Calculated properties

We ran B2GP-PLYP-D3(BJ)//ωB97X-D3(BJ) on the gas-phase dissociative ionization e⁻ + MgCl(OMe) → MgCl⁺ + OCH3 + 2 e⁻ (remark: not checked against measurements) and found that its thermodynamic energy threshold E_thr at 0 K is 11.78 eV.

We ran ωB97M-V/C-PCM//B3LYP-D4 on H2F3⁻-induced Si–O bond scission in Si(OSiH3)2(CH3)–OSiH3 (low-k OSG cluster model) in aqueous solution (plus 3 explicit H2O, etchant conc. 1 M, proceeding associatively) (remark: this method missed its lab check; the change with temperature is unreliable) and found that its log10(k_Eyring/s⁻¹) per bond at 80 °C with 1 mol/L etchant is 0.0.

When the reaction cyclo[C(C(C)(CH2))CCC(CH3)(O)CHCH]* + O* → cyclo[C(C(C)(CH))CCC(CH3)(O)CHCH]* + OH* on Ru(10-11) is calculated with harmonic transition-state theory on optB88-vdW//rev-vdW-DF2 (remark: the same calculation in rev-vdW-DF2 missed its lab check on barriers), the log10 of the forward rate coefficient in s⁻¹ per surface site at 200 °C, for unit coverages of the reactants is -5.1, the log10 of the forward rate coefficient in s⁻¹ per surface site at 300 °C, for unit coverages of the reactants is -1.9, the log10 of the forward rate coefficient in s⁻¹ per surface site at 400 °C, for unit coverages of the reactants is 0.4 and the common logarithm of the rate constant of the back reaction in s⁻¹ per site, at 300 °C and unit coverages is 3.9.

We ran HSE06 ΔSCF on an N atom (bonded to 3 Si at 1.72 to 1.75 Å; 3.2 Å from the defect's centre; 3.3 Å into the amorphous Si3N4 from the interface at the Ga face (0001) of GaN) at an N vacancy (charge +1; 3.7 Å into the amorphous Si3N4 from the interface at the Ga face (0001) of GaN) in a stack of Si3N4/GaN stack with interfaces on the polar GaN faces (remark: atoms' shifts narrowly missed their lab check; one small model of the interface; includes a wider rearrangement of the stack; includes this model's interface dipole) and found that its N 1s BE shift (reference: mean line position inside defect-free GaN) is 0.14 eV.

We ran DD-PBE0 on interstitial F in non-crystalline In-Ga oxide of metal ratio In:Ga = 3:1 (site occupied as fluoride at defect charge -1, F lying 2.02 Å from one Ga and 2.39 and 2.44 Å from two In cations, electron chemical potential at the CBM, ½F2 reference state) (remark: a learned potential made the glass; not checked against measurements; one site in one model) and found that its formation energy in charge state -1 is -2.78 eV.

We ran GGA-PBEsol on RP-structured Sr4Ti3O10 ((001) film at -0.5% biaxial strain, space group Cmce) (remark: not checked against measurements) and found that its ΔE_strain relative to the unstrained structure is 10.0 meV per formula unit and its average biaxial stress (+ tensile, − compressive) is -1.5 GPa.

When a (211)-oriented surface of molybdenum [Im-3m] (unreconstructed surface) is calculated with GGA-PBEsol (remark: not checked against measurements), the surface formation energy is 3.28 J/m^2. In the lab, Mo (Im-3m) shows a mean surface energy of 1.96 J/m² (solid at melting point).

When the reaction Zn(acac)* + F* + Sn(acac)2(g) → Zn(acac)2* + SnF(acac)(g) at the added Zn atom (originally bonded to 5 F) on ZnF2(110) with one added ZnF2 unit (1.65 nm² cell) is calculated with RPBE//r2SCAN+rVV10 (remark: not checked against measurements), the reaction energy for uptake of the ligand is 0.36 eV.